DFT results

Task: estimate the HSE06 hybrid DFT result for orthorhombic lead(II,IV) oxide (Pbam, no. 55) (uniaxially strained by +1% along [100]).
Answer: calculated Eg 2.08 eV
Experimentally, unstrained Pb3O4 (red lead, P42/mbc) has a band gap of 2.14 eV.

Q: What does HSE06 hybrid DFT give for Cr4RhPt (F-43m)?
A: The calculated Eg is 0.00 eV.

Task: estimate the HSE06 hybrid DFT result for trigonal TiMoTaO6 (P-31c, no. 163).
Answer: calculated Eg 1.64 eV

Task: estimate the DFT (PBEsol) result for monoclinic LiCuIn2Se2S2 (C2, no. 5).
Answer: calculated Eg 0.61 eV

Task: estimate the evGW0@r2SCAN result for Ca5MgTe5S (Cm) (+1.5% biaxial strain in the (100) plane).
Answer: calculated Eg 3.16 eV

Q: What does HSE06 hybrid DFT give for 2H delafossite InAgO2?
A: The calculated Eg is 1.69 eV.
In experiments on InAgO2 (R-3m), the band gap is 2.0 eV.

Task: estimate the HSE06@PBE result for demicheleite-(Br) (BiSBr) (Pnma).
Answer: calculated Eg 2.63 eV
As measured, it has a band gap of 1.88 eV (SbSI type).

Task: estimate the HSE06 hybrid DFT result for tetragonal Ni5LiP (P4/mmm, no. 123) (uniaxially strained by +1.5% along [110]).
Answer: calculated Eg 0.00 eV